{"formula": "Al2NCl", "sg": "Pmn2_1", "xc": "rev-vdW-DF2", "calculated E_gap [eV]": 1.00}
{"formula": "Ga2AlAs3", "sg": "P-4m2", "case": "P-4m2 atomic arrangement with 44% mixed pairs", "xc": "MACE-MPA-0+D3(BJ) (machine-learned potential)", "cell volume per atom [Å^3/atom]": 22.8}
{"formula": "GaAlBN3", "sg": "C2221", "xc": "MACE-MPA-0 (machine-learned potential)", "remark": "without LO-TO splitting", "highest-frequency Γ mode without LO–TO splitting [cm^-1]": 859}
{"formula": "MoTe4Br", "case": "2D sheet, uniaxial strain of -1% in the sheet plane, transverse to the shortest primitive vector", "xc": "SevenNet-0 (machine-learned potential)", "lowest optical phonon frequency at Γ (imaginary shown as negative) [cm^-1]": 20.90}
{"formula": "SnSeO4", "sg": "Pnma", "case": "at the lattice parameters of SnSO4", "xc": "DFT (PBE)", "calculated smallest direct gap [eV]": 2.871}
{"formula": "Cd2HgS2Se", "sg": "P3m1", "xc": "Stillinger-Weber (force field)", "compression modulus [GPa]": 60}
{"formula": "Ba2PbSnO6", "sg": "Fm-3m", "xc": "DFT (PBEsol)", "lowest optical phonon frequency at Γ (imaginary shown as negative) [cm^-1]": -130.2}
{"formula": "K4NaAgCl6", "sg": "Cmmm", "xc": "DFT (PBE)", "largest Ag–ligand distance in the first coordination shell [angstrom]": 2.724}